rigid-ion Morse (force field) run on CaAl2SiGeO8 (No. 143) finished: enthalpy of mixing ΔH_mix from the P-3 end members CaAl2Si2O8 and CaAl2Ge2O8 = 6.178 meV/atom